Calculations on the reaction Al(C2H5)2(Cp)* → Al(C2H5)2* + (Cp)* on Al-terminated Ni2Al3(10-11) with r2SCAN+rVV10//rev-vdW-DF2 (remark: the same calculation in rev-vdW-DF2 missed its lab check; an adsorbate's ring lies on the surface, and has nearly left its metal; the barrier may be too low, as DFT didn't follow the whole path) yield an activation barrier from the adsorbed reactant of 0.15 eV.
Calculations on Ca-doped GaN in the planar-constrained layered hexagonal phase (18.8% cation substitution, compensating vacancies at 6.25% of N sites) (cell and ions relaxed to zero stress, single Ga39Ca9N45 SQS cell) with r2SCAN+rVV10 (remark: not checked against measurements) yield an energy relative to the wurtzite phase of 293.3 meV per formula unit.